Compound & Symmetry & System & Functional & Remark & Result & measured \\
\hline
Al3CoRhRu(010) & Amm2, #38 & 4.1 Å film & DFT-PBE & doubtful: it includes the strain energy of another functional's geometry & surface energy per unit area 2.40 J m⁻² & - \\
H-lanthanum borate(010) & P21/m, #11 & 5.1 Å film & CHGNet 0.3.0 (machine-learned potential) & - & surface energy per unit area 0.72 J m⁻² & - \\
GeSb2SeTe3 & R3m & neutral Ge vacancy, 28-atom cell, from the pure elements & DFT-PBE & doubtful: it includes the strain energy of another functional's geometry & defect formation enthalpy ΔHf 1.11 eV & - \\
1T-Nb2CS2 & P-3m1, #164 & - & PBE+D3(BJ) & - & formation energy -1.03 eV per atom & - \\
MoBaAsPO8 & Cm, #8 & - & DFT-PBEsol & - & volume per atom 14.6 Å^3/atom & - \\
TiHfCN & Pm & - & DFT-r2SCAN & - & formation energy -1.57 eV per atom & - \\
niningerite (magnesium sulphide) & - & V_S^0, 32-atom cell & DFT-r2SCAN & - & theoretical maximum gap around the Fermi energy 1.746 eV; theoretical energy of the lowest unoccupied state relative to the highest occupied state 1.746 eV & - \\
cadmium selenide & - & film with its surfaces parallel to the (10-10) planes, about 11 Å thick, with S for the outermost Se & DFT-PBE & - & theoretical band gap Eg 1.34 eV & - \\
NbTa2Te6(010) & C2/m, #12 & 3.6 Å film & DFT-PBEsol & - & surface energy per unit area 0.63 J m⁻² & - \\
Pd4Te3S5 & R3, #146 & - & HSEsol & - & theoretical band gap Eg 0.00 eV & - \\
GaAlAs2 & Cm, #8 & - & DFT-r2SCAN & - & volume per atom 22.8 Å^3/atom & - \\
aluminium oxide(11-20) & R-3, #148 & 9.7 Å film & DFT-PBE & - & surface energy per unit area 1.63 J m⁻² & Al2O3 (phase not stated): mean surface energy 0.905 J/m² (face) \\